1. La4Al2O9 (space group P21/c): DFT-r2SCAN electron DOS effective mass 0.63 m_e, effective density of states in the conduction band at 300 K 1.3e+19 cm⁻³, gap to the next-higher conduction band 0.41 eV, hole mass 13 m_e, density-of-states mass md* for holes 15 m_e, 300 K effective density of valence-band states NV 1.5e+21 cm⁻³
2. HgTl₂Te (mercury thallium telluride) (space group #166): r²SCAN+rVV10 electron DOS effective mass 0.52 m_e, effective density of states in the conduction band at 300 K 9.4e+18 cm⁻³, gap to the next-higher conduction band 0.25 eV, hole mass 0.21 m_e, density-of-states mass md* for holes 0.23 m_e, 300 K effective density of valence-band states NV 2.7e+18 cm⁻³
3. BaRuSbO6 (space group P312): DFT-r2SCAN electron DOS effective mass 3.6 m_e, effective density of states in the conduction band at 300 K 1.7e+20 cm⁻³, gap to the next-higher conduction band in the same spin channel 0.39 eV, hole mass 9.2 m_e, density-of-states mass md* for holes 7.3 m_e, 300 K effective density of valence-band states NV 5e+20 cm⁻³
4. Na₂YNpSe₄ (sodium yttrium neptunium selenide) (space group #10): r²SCAN+rVV10 electron DOS effective mass 0.85 m_e, effective density of states in the conduction band at 300 K 2e+19 cm⁻³, gap to the next-higher conduction band in the same spin channel 0.01 eV, hole mass 0.76 m_e, density-of-states mass md* for holes 3.6 m_e, 300 K effective density of valence-band states NV 1.7e+20 cm⁻³